First-principles data

compound & system & functional & remark & result \\
\hline
methylated a-SiO₂ representing SiOCH, with surface densities of 2.8 nm⁻² for Si-CH₃ and 1.4 nm⁻² for OH & reaction O-[C3H9Si]* + Mn(iPr-amd)2 → O-Mn(iPr-amd)* + [C3H9Si]iPr-amd (Mn(iPr-amd)2 = bis(N,N'-diisopropylacetamidinato)manganese) at a full inhibitor layer of (dimethylamino)trimethylsilane (bound by SiMe3(NMe2) + H* → SiC3H9* + C2H7N; 0.7 per nm²), 1.45 nm² periodic slab model & rev-vdW-DF2//r²SCAN+rVV10 & not checked against measurements; one patch of a glass that a learned potential made; the slab may have a lower form & transition-state energy relative to the separated reactants 1.29 eV; activation energy from the adsorbed state 2.20 eV; E(adsorbed products) − E(separated reactants) -0.01 eV; overall reaction energy, separated reactants to separated products 1.08 eV \\
bare a-HfO₂ & reaction [C6H5N]H* + HfCl4 → [C6H5N]HfCl3* + HCl at a full inhibitor layer of aniline (bound by aniline → C6H6N* + H*; 1.7 per nm²), less one molecule per cell,, 1.19 nm² periodic slab model & HSE06-D3(BJ)//r²SCAN+rVV10 & not checked against measurements; from a constrained structure, not a true saddle; one patch of a glass that a learned potential made; the reference layer relaxed to a lower form; the true top may be higher & transition-state energy relative to the separated reactants -1.34 eV; activation energy from the adsorbed state 1.96 eV \\
W (110), bare & reaction [C8H17O3P]H* + Hf(NMe2)4 → [C8H17O3P]Hf(NMe2)3* + HNMe2 (Hf(NMe2)4 = tetrakis(dimethylamido)hafnium) at a full inhibitor layer of octylphosphonic acid (bound by OctPO3H2 → PC8H18O3* + ½ H2; 5.4 per nm²), less one molecule per cell,, 1.48 nm² periodic slab model & r²SCAN+rVV10 & not checked against measurements; from a constrained structure, not a true saddle; the reference layer relaxed to a lower form & transition-state energy relative to the separated reactants 5.10 eV; activation energy from the adsorbed state 5.66 eV \\
Ru (0001), bare & reaction [C6H17N2Si]* + HfCp2Me2 → Me* + [C6H17N2Si]Hf(C5H5)2Me* (HfCp2Me2 = bis(cyclopentadienyl)dimethylhafnium) at a full inhibitor layer of bis(dimethylamino)dimethylsilane (bound by SiMe2(NMe2)2 → SiC6H17N2* + ½ H2; 1.9 per nm²), 1.57 nm² periodic slab model & optB88-vdW//r²SCAN+rVV10 & not checked against measurements; an unconfirmed saddle & transition-state energy relative to the separated reactants 1.53 eV; activation energy from the adsorbed state 2.34 eV \\
clean TiN(100) surface & reaction [C4H9S]* + WF6 → F* + [C4H9S]WF5 at a full inhibitor layer of butanethiol (bound by BuSH → C4H9S* + ½ H2; 5.6 per nm²), less one molecule per cell,, 1.78 nm² periodic slab model & optB88-vdW//r²SCAN+rVV10 & not checked against measurements; the reference layer relaxed to a lower form; the top may be a constrained point on the way into the layer & transition-state energy relative to the separated reactants 0.03 eV \\
Cu (110), bare & reaction [C4H9S]* + HfCl4 → Cl* + [C4H9S]HfCl3 at a full inhibitor layer of butanethiol (bound by BuSH → C4H9S* + ½ H2; 5.6 per nm²), 1.08 nm² periodic slab model & rev-vdW-DF2//r²SCAN+rVV10 & not checked against measurements; from a constrained structure, not a true saddle; the top may be a constrained point on the way into the layer & transition-state energy relative to the separated reactants 1.57 eV \\